First-principles data

Formula & Case & Method & Remark & Result \\
\hline
interstitial H in the near-interface region of the Al₂O₃/Al₀.₂₅Ga₀.₇₅N(0001) system & 5.0 Å into the Al0.25Ga0.75N from interface 2, the N face, (000-1), of Al0.25Ga0.75N against Al2O3, bonded to 1 N at charge +1, bonded to 1 Al + 2 Ga at charge -1 & HSE06 hybrid DFT & one site in one model & net spin moment of the cell at charge -1 0.00 Bohr magnetons; distance from the H atom to its nearest bonded neighbor, Al, in the -1 charge state 1.753 Å; IAO atomic charge of H for the defect in charge state -1 -0.27 e \\
Si(001)/Si₄O₅N₂ interface & Si dangling bond (backed by three Si, a model of the Pb1 centre) with Sb in place of the Si near the interface, 1.1 angstroms inside the silicon from interface 2 & HSE06 hybrid DFT & one site in one model & net spin moment of the cell at charge +2 0.00 Bohr magnetons; distance from the Sb atom to its nearest bonded neighbor, O, in the +2 charge state 2.313 Å; IAO atomic charge of Sb for the defect in charge state +2 0.55 e \\
V_Ga near the interface of Si₃N₄ on polar Al₀.₂₅Ga₀.₇₅N surfaces & 5.8 Å into the Al₀.₂₅Ga₀.₇₅N from interface 1, the metal face, (0001), of Al₀.₂₅Ga₀.₇₅N against Si₃N₄, site bonded to 4 N & HSE06 hybrid DFT & one site in one model & net spin moment of the cell at charge -1 2 Bohr magnetons; shortest N-N distance across the vacancy in charge state -1 3.49 Å; largest atomic Hirshfeld spin population, on N, charge state -1 0.74 Bohr magnetons \\
near-interface V_O–H complex for SiO₂ on polar-face 4H-SiC & 3.1 Å into the a-SiO₂ from interface 1, (0001) Si face of 4H-SiC in contact with SiO₂ & HSE06 hybrid DFT & one site in one model; the passivant doesn't stay bonded at the defect & net spin moment of the cell at charge +3 0.00 Bohr magnetons; distance from the H atom to its nearest bonded neighbor, O, in the +3 charge state 0.970 Å; IAO atomic charge of H for the defect in charge state +3 0.41 e \\
an O vacancy with 2 N in place of 2 O beside it near the interface of amorphous SiO2 on amorphous InGaZnO4 & 6.4 Å into the amorphous InGaZnO4 from interface 1 & HSE06 hybrid DFT & one site in one model & net spin moment of the cell at charge 0 0.00 Bohr magnetons \\
interstitial O near the interfaces of the HfO₂/SiO₂ stack on Si(110) & upper (110) Si/SiO₂ face, interface 1, 0.4 Å into Si, bonded to 2 Si (charge 0) or 2 Si (charge -2) & HSE06 hybrid DFT & one site in one model & net spin moment of the cell at charge 0 0.00 Bohr magnetons; distance from the O atom to its nearest bonded neighbor, Si, in the 0 charge state 1.608 Å; IAO atomic charge of O for the defect in charge state 0 -0.91 e \\
N dangling bond backed by two Si in which O replaces the N, close to the interface of Si₃N₄ and the polar faces of GaN & interface 2, GaN (0001̄) (N face)/amorphous Si₃N₄, d = 2.5 Å into the Si₃N₄ & HSE06 hybrid DFT & one site in one model; its depth differs with its charge & net spin moment of the cell at charge 0 0.00 Bohr magnetons; distance from the O atom to its nearest bonded neighbor, Si, in the 0 charge state 1.551 Å; IAO atomic charge of O for the defect in charge state 0 -1.01 e \\
O vacancy with 2 N in place of 2 O beside it near the interface of Al2SiO5 on GaN(0001) & interface 1, GaN (0001) (Ga face)/amorphous Al₂SiO₅, d = 0.8 Å into the Al₂SiO₅ & HSE06 hybrid DFT & one site in one model; its depth differs with its charge & net spin moment of the cell at charge +1 1 Bohr magnetons; largest atomic Hirshfeld spin population, on N, charge state +1 0.70 Bohr magnetons \\
H interstitial near the Al₂O₃/4H-SiC(0001) interface & 2.5 Å into the 4H-SiC from interface 2, the C face, (000-1), of 4H-SiC against Al2O3, bonded to 1 C + 1 Si at charge +1, bonded to 1 C at charge -1 & HSE06 hybrid DFT & one site in one model & net spin moment of the cell at charge -1 0.00 Bohr magnetons; distance from the H atom to its nearest bonded neighbor, C, in the -1 charge state 1.085 Å; IAO atomic charge of H for the defect in charge state -1 0.16 e \\
regular Hf atom (as a self-trapping site) near the interface of amorphous HfO2 on amorphous In3GaZn2O8 & distance to interface 1 = 2.4 Å, in a-HfO₂, O coordination number 6 & HSE06 hybrid DFT & one site in one model & net spin moment of the cell at charge 0 0.00 Bohr magnetons \\
single Cl atom on free-standing 1L h-BN with a 5-7-7-5 Stone–Wales defect & landing site on approach from the upper side, the relaxed defect's two faces being inequivalent & HSE06-D3(BJ) on r2SCAN+rVV10 geometries & bonds of the sheet break open; new bonds form within the sheet; the atom heals the defect & net magnetic moment 1 Bohr magnetons; computed gap between the highest occupied and lowest unoccupied states at Γ for a sheet supercell of 72 atoms 1.71 eV \\
Si dangling bond (backed by three O) with added H near the interface of SiO2 on Si0.75Ge0.25(001) strained to Si & within non-crystalline SiO₂, 3.6 Å from interface no. 2 & HSE06 hybrid DFT & one site in one model & net spin moment of the cell at charge 0 0.00 Bohr magnetons \\